{"compound": "LuPdGa2", "space_group": "Cmcm, no. 63", "system": "r2SCAN-relaxed structure, a < c < b", "method": "r²SCAN", "(ρ₀λ)_a, constant mean free path [×10⁻¹⁶ Ω m²]": 13.3, "(ρ₀λ)_b, constant mean free path [×10⁻¹⁶ Ω m²]": 17.5, "ρ₀λ product along c (constant mean free path approximation) [×10⁻¹⁶ Ω m²]": 15.8, "ρλ (constant λ, from direction-averaged σ) [×10⁻¹⁶ Ω m²]": 15.3}
{"compound": "La3Ru8B6", "space_group": "Fmmm", "system": "r2SCAN structure, axes a < b < c", "method": "LAK", "(ρ₀λ)_a, constant mean free path [×10⁻¹⁶ Ω m²]": 11.5, "(ρ₀λ)_b, constant mean free path [×10⁻¹⁶ Ω m²]": 20.1, "ρ₀λ product along c (constant mean free path approximation) [×10⁻¹⁶ Ω m²]": 19.7, "ρλ (constant λ, from direction-averaged σ) [×10⁻¹⁶ Ω m²]": 16.0}